First-principles data

According to r2SCAN+rVV10, HfO₂ with the monoclinic P21/c structure and dual cation substitution by Ba (3.12%) and Nb (6.25%) (0 GPa, Hf₂₉Nb₂BaO₆₄ quasirandom supercell, single configuration) has a monoclinic angle of 98.9 degrees and a volume per cation site of 34.51 Å³.